Simulation summary

Within DFT-HSE06, monoclinic (P21/c) ZrO2 with Ga on 12.5% of the cation sites and F on 6.25% of the anion sites (stress-free, one quasi-random Zr28Ga4O60F4 cell) (remark: not checked against measurements) is found to have a one third of the trace of the optical dielectric tensor of 4.32. the gas-phase dissociative ionization e⁻ + TiCl3(NEt2) → TiCl3⁺ + NEt2 + 2 e⁻ was studied in B2GP-PLYP-D3(BJ)//ωB97X-D3(BJ) (remark: not checked against measurements), where its thermochemical threshold E_th(0 K) equals 12.19 eV. a polar o-phase (Pca21) HfO₂ (111) film with 5 layers of metal ions and vacuum on both sides (polar c axis, 1×2 supercell, 3 F⁻ adsorbed on the positive surface and as many O replaced by F on the negative surface per 90 Å² cell) was studied in r2SCAN+rVV10 (remark: not checked against measurements), where its mean cation–O bond length for 4-coordinate O on the positively polarized surface equals 2.17 Å and its mean net Bader charge of O coordinated to 4 metal atoms at the positive polar face equals -1.33 e. Cleavage on the (01-12) plane of LiNbO3 [R3c] (LiNbO3-type structure, cut between atomic planes 0.98 Å apart, with Li outermost on one side and O on the other) was studied in DFT-r2SCAN (remark: on a k-mesh that may miss the band edges), where its theoretical E_g (rigid opening δ = 0.15 Å) equals 3.82 eV, its theoretical E_g (rigid opening δ = 0.3 Å) equals 3.52 eV, its theoretical E_g (rigid opening δ = 0.45 Å) equals 3.21 eV, its theoretical E_g (rigid opening δ = 0.49 Å) equals 3.13 eV, its theoretical E_g (rigid opening δ = 0.6 Å) equals 2.93 eV and its theoretical E_g (rigid opening δ = 0.8 Å) equals 2.60 eV. Within RPBE, Cd substituting for Al in L12 scandium trialuminide (remark: not checked against measurements) is found to have a lowest eigenvalue of the elastic dipole tensor (positive for lattice expansion) of 2.7 eV, an intermediate principal elastic dipole component (sign convention: positive = expansive) of 3.6 eV and a largest principal value of the elastic dipole tensor (positive for lattice expansion) of 3.6 eV. Within DFT-r2SCAN, W at the Σ5 (210)[001] symmetric tilt grain boundary in fcc Rh (substituting for Rh 1.1 Å from the boundary plane, one solute atom per 0.81 nm²) (remark: this method missed its lab check) is found to have an E_seg vs. substitutional solute in bulk Rh (E_seg < 0: segregation favored) of -0.03 eV. Mo(NH3)(CO)2 adsorbed on Mo/N-terminated β-Mo2N(001) was studied in rev-vdW-DF2 (remark: the surface itself rearranges), where its Mo–N bond length in the adsorbate equals 2.29 Å and its longest N–H bond in the adsorbed species equals 1.03 Å. Within r2SCAN+rVV10, wurtzite AlN with 4.17% Li and 8.33% Hf on the cation sublattice (fully relaxed, single Al₄₂Hf₄Li₂N₄₈ SQS) is found to have a (Z*_11 + Z*_22)/2 of Al, mean, with axis 3 along c of 2.57 e, a mean c-axis Born effective charge of Al of 2.72 e, a (Z*_11 + Z*_22)/2 of Hf, mean, with axis 3 along c of 3.50 e, a mean c-axis Born effective charge of Hf of 3.97 e, a (Z*_11 + Z*_22)/2 of Li, mean, with axis 3 along c of 0.89 e and a mean c-axis Born effective charge of Li of 0.96 e. The band of the torsion of OH bonded to Hf (one mode per cell) at the reacting site before the step Hf-O-H* + SiH3(NiPr2) → Hf-O-SiH3* + HNiPr2 (earlier: HfCl4 binds at O-H and loses Cl as HCl, then H2O replaces the grafted group's Cl with OH, releasing HCl (three times)) on (101) surface of α-cristobalite SiO₂ with 4.9 Q³ silanols/nm² (A_cell = 1.6 nm²) was studied in DFT-PBEsol (remark: not checked against measurements; less sure, as it couples to atoms that were held), where its infrared band strength per cell for out-of-plane polarisation equals 12 km/mol. the amorphous phase of ZrAl (melt-quenched, static structure) was studied in PBEsol + Kubo-Greenwood (remark: the same calculation in r2SCAN missed its lab check on glasses; a learned potential made the glass), where its residual resistivity ρ_0 equals 181 uOhm cm. Within rev-vdW-DF2//r2SCAN+rVV10, the reaction SiH2* → SiH* + H* (decomposition of an adsorbed fragment; the group's H moves to a surface Si atom that is bonded to its site) bridging neighbouring atoms of two dimers in one row (Si and Si) on otherwise pristine Si(001)-2×1 surface except for one P atom located just underneath the site (lateral cell area of 2.36 nm²) (remark: r2SCAN+rVV10 missed its lab check on barriers) is found to have a barrier height of 0.84 eV and an E_a,rev of 0.74 eV. Ni at an interstitial site in zirconia (ZrO₂) [Pca2₁, No. 29] was studied in DFT-HSE06 (remark: a lower state may be missing; this method missed its lab check on levels), where its zero-phonon line for hole capture in charge state +1 equals 2.87 eV, its Franck–Condon relaxation energy on hole trapping by the +1 charge state equals 1.36 eV, its mean phonon energy of the q → q + 1 hole-capture transition with q = +1 equals 55 meV, its lower bound on the Huang–Rhys factor S for hole capture in charge state +1 equals 24.7, its classical barrier for nonradiative hole capture in charge state +1 equals 0.42 eV and its emission peak energy for radiative hole capture in charge state +1 equals 1.51 eV.